Calculated properties

Within HSE06, K2MgZrSe4 (No. 10) is found to have a computed band gap of 1.6 eV. Rb2MnI2Cl4 (No. 139) was studied in HSE06, where its computed band gap equals 0.7 eV. D019 Fe3Sn (No. 194) was studied in r2SCAN, where its computed band gap equals 0.0 eV. Within r2SCAN, Hf4Ru5Sn (No. 123) is found to have a computed band gap of 0.0 eV.